DFT results

* α-cristobalite SiO2(101) with 4.9 single silanols per nm², reaction Al-O-H* + SiH(NMe2)3 → Al-O-SiH(NMe2)2* + HNMe2 (next cycle's ligand exchange; following O-H* + AlMe3 → O-AlMe2* + CH4 and then O-AlMe2* + H2O → O-AlMe(OH)* + CH4 and then O-AlMe(OH)* + H2O → O-Al(OH)2* + CH4; the grafted Al is bonded to one O and one OH of the surface), 1.63 nm² cell: HSE06-D3(BJ)//r²SCAN+rVV10 (remark: the saddle covers only part of the step; the starting surface has a lower form) theoretical thin-slab band gap with surface states for the activated complex 4.30 eV
* a-Al2O3 surface at a coverage of 7.2 F nm⁻², etch step HCl(g) → Cl (on 1 Al) + H (on 1 O), with the surface's O-Al and O-Al parted (HCl splitting its H-Cl bond, starting over Al and O), 1.11 nm² surface cell: HSE06-D3(BJ)//r²SCAN+rVV10 (remark: a surface atom is also pulled from its site; one patch of a glass that a learned potential made; the surface is metastable, as it has a lower form) theoretical thin-slab band gap including surface states with the products adsorbed 5.51 eV
* amorphous Si2N2O with NH2, OH and NH surface densities of 1.7, 3.4 and 3.4 nm⁻², respectively, etch step (*NH)(*O)Si(OH)2 + H2O(g) → (*NH)Si(OH)3 + *OH (H2O breaking the Si-O back bond, with a neighbouring group of the surface as the proton's relay; once the site has reacted with 1 H2O), Si center with bond distances of 1.62, 1.63 and 1.66 Å to O and 1.71 Å to N before reaction, 1.66 Å bond cleaved, 1.18 nm² simulation cell: HSE06-D3(BJ)//r²SCAN+rVV10 (remark: its edge-sharing tetrahedra may be unusually reactive; one patch of a glass that a learned potential made; one site of one small amorphous model; the surface is metastable, as it has a lower form) theoretical thin-slab band gap including surface states with the products adsorbed 4.99 eV
* hydroxylated monoclinic HfO2(-111), with 2.3 terminal OH and 2.3 bridging OH per nm², reaction OH* + MeOH → OMe* + H2O (surface group's replacement), 1.31 nm² cell: r²SCAN+rVV10 theoretical HOMO–LUMO gap of the thin slab before reaction (including surface states) 4.84 eV, theoretical HOMO–LUMO gap of the thin slab after reaction (including surface states, any gaseous by-product removed) 4.39 eV
* Si3N4 (amorphous, surface F: 4.3 nm⁻², surface NH: 4.3 nm⁻²), etch step (*N)3SiF + Cl(g) → (*N)2SiClF + *N• (Cl• breaking the Si-N back bond, from the Si side), site Si initially bonded to F (1.58 Å), N (1.73 Å), N (1.77 Å) and N (1.80 Å), breaking the 1.80 Å bond, 1.16 nm² cell: HSE06-D3(BJ)//r²SCAN+rVV10 (remark: one patch of a glass that a learned potential made; one site of one small amorphous model; the surface is metastable, as it has a lower form) theoretical HOMO–LUMO gap of the thin slab before the step, including surface states 4.97 eV, slab HOMO energy vs. vacuum before the reaction step -6.93 eV, position of the slab's lowest empty level prior to reaction, with the vacuum level set to zero -1.96 eV, theoretical electronic band gap of the thin slab in the transition structure, with surface states included 1.08 eV